Calculated properties

At the DD-r2SCAN level, the magnesium–arsenic complex (MgGa–AsGa) in zinc-blende GaAs [F-43m] (most stable geometry for each charge state) shows a P_min (q = -1, EF at VBM), lowest principal value of the elastic dipole tensor Pij (P > 0 for expansion) of 4.7 eV, an intermediate principal value of the force dipole tensor (elastic dipole, positive for dilation of the crystal) in the -1 charge state, EF at the valence band top of 9.7 eV and an elastic dipole tensor, max. principal value (q = -1, EF at VBM, > 0 for expansion) of 10.6 eV.

At the DD-RSH-CAM level, a gallium dopant on a magnesium site (GaMg) in ordered Mg0.125Zn0.875Se [F-43m] (chemically ordered alloy) (remark: a charge may not be stable; a further charge may be stable; this method missed its lab check) shows a maximum stable charge state of 1 e and a lower end of the stable charge-state range of -1 e.

At the transition-state theory on ωB97M-V//r2SCAN+rVV10 level, the reaction O-H* + SnCl4 → O-SnCl3* + HCl (first ligand exchange) on hydroxylated β-Ga2O3(010), with 5.8 terminal OH and 5.8 bridging OH per nm² (1.37 nm² cell) (remark: r2SCAN+rVV10 missed its lab check on barriers) shows a common logarithm of the barrier-crossing frequency per free site, in s⁻¹, from the gas at 1 Torr and 400 °C of 2.7, a log10 of the rate coefficient in s⁻¹ for crossing the barrier out of the adsorbed state at 100 °C of -5.2, a log10 of the rate coefficient in s⁻¹ for crossing the barrier out of the adsorbed state at 200 °C of -1.5, a log10 of the rate coefficient in s⁻¹ for crossing the barrier out of the adsorbed state at 300 °C of 1.0 and a log10 of the rate coefficient in s⁻¹ for crossing the barrier out of the adsorbed state at 400 °C of 2.7.

At the rev-vdW-DF2 level, an individual chromium atom adsorbed on TiN(111) with a full oxygen adlayer continuing the nitrogen sublattice (remark: the same calculation in r2SCAN+rVV10 missed its lab check on metal adatoms; an idealized termination) shows an energy change on adsorbing an isolated atom on the surface (negative if bound) of -2.546 eV.